DFT-r2SCAN run on zinc(II) oxide (ZnO) (P63mc), wurtzite, (10-10)[-12-10] shear, all other stress components relaxed finished: effective elastic constant of the slowest sound wave at shear strain γ = 21% = 11.4 GPa